Within BLYP, a (11-20) slab of Zn<sub>2</sub>CdS<sub>3</sub> [#160] (5.8 Å film) is found to have an ionization energy of 5.63 eV. Li substituting for Ga in B2 CoGa [Pm-3m] (1 in 16) was studied in HSE06, where its density of states within about 0.4 eV of the Fermi level equals 0.168 states/eV per atom. A (110) slab of ordered TaW<sub>0.5</sub>Mo<sub>0.5</sub> [#123] (6.8 Å film) was studied in EAM (force field), where its surface energy equals 2.18 J/m². Indium-site gold (Au<sub>In</sub>) in thortveitite-type In<sub>2</sub>Si<sub>2</sub>O<sub>7</sub> (1 in 6) was studied in RS-DDH, where its calculated widest gap near the Fermi level equals 4.030 eV and its calculated gap between filled and empty levels equals 4.030 eV. Within GGA-PBEsol, a (11-20) slab of VB<sub>3</sub> [#166] (7.3 Å film) is found to have a surface energy of 3.54 J/m². A (001) slab of Al<sub>2</sub>GeO<sub>5</sub> [#63] (9.4 Å film) was studied in SCAN (remark: doubtful: it includes the strain energy of another functional's geometry), where its surface energy equals 1.57 J/m². Within MACE-MPA-0 (machine-learned potential), Zn<sub>2</sub>Au<sub>4</sub>YMg [#166] is found to have a lowest optical phonon at the zone centre (negative if imaginary) of 47.46 cm⁻¹. Hf<sub>5</sub>YN<sub>6</sub> [#12] was studied in HISS, where its density of states within about 0.4 eV of the Fermi level equals 0.257 states/eV per atom. Within GGA-PBEsol, ordered MgSi<sub>0.25</sub>Ge<sub>0.75</sub>P<sub>0.5</sub>As<sub>1.5</sub> [#1] is found to have a formation energy of -0.26 eV per atom. A (001)-oriented film of Zr<sub>3</sub>As<sub>2</sub> (about 10 Å thick, with Ta for the outermost Zr) was studied in HSEsol, where its density of states within about 0.2 eV of the Fermi level equals 0.489 states/eV per atom. Ba2TaS2Se2 [I4/mmm] was studied in HSEsol, where its calculated band gap equals 0.00 eV. Within mTASK, a (10-10) slab of Cu<sub>2</sub>Ti [#191] (3.6 Å film) is found to have a density of states within about 0.2 eV of the Fermi level of 1.198 states/eV per atom. Yttrium-site tantalum (Ta<sub>Y</sub>) in SnPtY [#157] (1 in 9) was studied in GGA-PBEsol, where its density of states within about 0.4 eV of the Fermi level equals 0.341 states/eV per atom. A (010) slab of AlAu<sub>2</sub> [#36] (8.8 Å film) was studied in GGA-PBEsol, where its calculated band gap equals 0.00 eV. When bulk AlAu2 (phase not stated) is measured, the band gap is 0 eV (metallic, no gap). Within GGA-PBEsol, a (11-20) slab of CrMgRbF<sub>6</sub> [#149] (10.5 Å film) is found to have an ionization energy of 5.67 eV. Within GGA-PBEsol, Bi<sub>2</sub>BaO<sub>4</sub> [#166] is found to have a hole mass (harmonic mean over directions) of 1.270 m_e.